Simulation summary

P-3m1 TiSe2(0001) on Fm-3m Cu(100) | r²SCAN+rVV10 | interface separation energy: 1.35 J/m^2 | closest atomic contact across the interface: 2.40 angstrom | work function difference (TiSe$_2$ minus Cu): 0.847 eV
TaNi$_2$(110) on a hexagonal ZnS(0001)A [4H polytype] substrate | r²SCAN+rVV10 with HSE06 band edges (remark: this method failed a lab check: a barrier's change between two metals on one substrate) | Schottky barrier to the conduction band: 1.88 eV | Schottky barrier to the valence band: 1.56 eV